Simulation summary

MoF5 adsorbed on Mo(110) precovered with 10.7 CO per nm², 1.12 nm² cell by rev-vdW-DF2 => shortest bond from adsorbate F to surface Mo 2.14 Å, longest Mo-F bond length within the adsorbate 2.07 Å